First-principles data

Pt₃RhB₄ [C222] by r2SCAN meta-GGA => Rh–neighbour distance averaged over the 4 closest atoms 2.120 angstrom